Simulation summary

With HISS, we obtain for C on O's site with added H near the interface of amorphous Al2O3 on β-Ga2O3(-201) (0.8 Å into β-Ga$_{2}$O$_{3}$ from interface 1) (remark: one site in one model; a metastable level in HSE06; the passivant doesn't stay bonded at the defect; includes a wider rearrangement of the stack; an unsure charge correction; the same calculation in HSE06 missed its lab check) a defect transition energy (+5/+4) measured upward from the top of the β-Ga$_{2}$O$_{3}$ valence band of 4.35 eV.
Calculations on an O vacancy near the amorphous SiO$_{2}$/β-Ga$_{2}$O$_{3}$($\bar{2}$01) interface (site with 3 Ga nearest neighbours, 1.7 Å into β-Ga$_{2}$O$_{3}$ from interface 2) with DFT (r2SCAN) (remark: one site in one model; a metastable level in HSE06; includes a wider rearrangement of the stack; the same calculation in HSE06 missed its lab check) yield a defect transition energy (+1/0) measured upward from the top of the β-Ga$_{2}$O$_{3}$ valence band of 1.97 eV.